DFT results

orthorhombic dipotassium trisulfide(1 0 0) (Cmc21), 14.7 Å slab
functional: PBE0@PBE
computed bandgap: 3.09 eV

tetragonal zirconium(IV) oxide(1 0 0) (P42/nmc), 3.6 Å slab
functional: HSE06@PBE
CBM depth below vacuum: 1.89 eV
experiment: ZrO2 (phase not stated): electron affinity = 2.5 eV

rhombohedral CoNiGeSi3(11-20) (R3m), 3.8 Å slab
functional: r2SCAN meta-GGA
density of states within about 0.2 eV of the Fermi energy: 0.452 states/eV per atom

trigonal GeSi3 (P3m1), neutral silicon vacancy (V_{Si}) (site 2 of 9), 48-atom supercell, Si-rich conditions
functional: r2SCAN meta-GGA
remark: doubtful: it includes the strain energy of another functional's geometry
defect formation energy: 2.83 eV

cubic PbGe (F-43m)
functional: optB88-vdW
remark: doubtful: it includes the strain energy of another functional's geometry
formation energy from the elements: 0.26 eV/atom

rhombohedral B2AsSb(11-20) (R3m), 3.5 Å slab
functional: DFT-LDA
CBM depth below vacuum: 4.36 eV

SrCaNi4As4 (C2/m), (010) surface, 8.2 Å film
functional: DFT (PBEsol)
surface energy σ: 1.04 J m⁻²

monoclinic Al2TaNbO8 (Cm), neutral oxygen vacancy (V_{O}) (site 4 of 8), relative to the pure elements, supercell of 36 atoms
functional: r2SCAN meta-GGA
defect formation energy: 6.55 eV

monoclinic In4Al3P5As2 (Cm), neutral antisite phosphorus on the arsenic sublattice (P_{As}) (next to 1 Al and 3 In), relative to the pure elements, supercell of 42 atoms
functional: MACE-MPA-0 (machine-learned potential)
defect formation energy: -0.25 eV

tetragonal RuIrSi2(1 1 0) (P4/mmm), 14.8 Å slab
functional: r2SCAN meta-GGA
work function: 4.86 eV

rhombohedral SbAsI6 (R3), isolated sheet, 2-layer-thick film
functional: r²SCAN+D3(BJ)
mean distance to the closest neighbouring atom: 2.857 Å
thickness between the outermost atoms: 10.32 Å
mean interlayer distance: 6.868 Å

germanium(1 1 1), hydrogen-terminated film, 9.9 Å thick
functional: DFT (PBEsol)
centre-to-centre vertical distance between the film's highest and lowest atoms other than hydrogen: 7.280 Å
d_min (non-H atoms only): 2.449 Å

monoclinic magnesium antimonate (C2/m)
functional: PET-OMAD-S (machine-learned potential)
Voigt–Reuss–Hill shear modulus: 46.73 GPa
Young's modulus (Voigt–Reuss–Hill average): 120.9 GPa
maximum zone-centre vibrational frequency of the computational cell: 774.1 1/cm

monoclinic Ag2AlInTe4 (C2)
functional: DFT (PBE)
directionally averaged hole effective mass (harmonic mean): 0.166 m₀
mixing energy relative to AgInTe2 and AgAlTe2 in the I-42d structure: 0.405 meV atom⁻¹

Ba2CaMoO6 (Fm-3m), (110) surface, 12.0 Å film
functional: DFT (PBE)
CBM depth below vacuum: 2.86 eV

trigonal InAlP2(11-20) (P3m1), 6.0 Å slab
functional: PET-OMAD-S (machine-learned potential)
surface energy σ: 0.78 J m⁻²

tetragonal HfSn3O8 (I-42m)
functional: MACE-MPA-0+D3(BJ) (machine-learned potential)
maximum zone-centre vibrational frequency of the computational cell: 718.1 1/cm

orthorhombic Ga3As2Sb(0 1 0) (Imm2), 12.5 Å slab
functional: DFT (PBE)
E_vac − E_VBM: 4.59 eV

trigonal Mg3Zn2CdTe6 (P31m)
functional: DFT (PBEsol)
effective mass of electrons: 0.11 m₀

monoclinic NaLi3Nb4O12 (C2)
functional: DFT (PBEsol)
formation energy from the elements: -2.58 eV/atom

Al3InAsSb3 (R3m), (11-20) surface, 4.3 Å film
functional: DFT (PBEsol)
E_vac − E_VBM: 4.29 eV

Ge2TeSSe2, neutral antisite sulfur on the germanium sublattice (S_{Ge}) (next to 2 S and 4 Se) in a sheet, cell size N_atoms = 36
functional: DFT (PBE)
thickness between the outermost atoms: 3.627 Å
average outward displacement of the defect's nearest neighbors: 0.015 Å
maximum host-atom displacement: 0.146 Å

EuGe2-type barium silicide(11-20), 6.1 Å slab
functional: DFT (PBE)
mean distance to the closest neighbouring atom: 2.773 Å
vertical distance between the film's topmost and bottommost nuclei: 4.848 Å
closest atom–atom distance: 2.386 Å

trigonal W2SSe3 (P3m1), phosphorus atom occupying a sulfur lattice site (P_{S}), substitution level 1/4
functional: r²SCAN+rVV10
computed largest eigenvalue gap in the neighborhood of the Fermi level: 0.617 eV
computed E_gap (HOMO-LUMO): 0.000 eV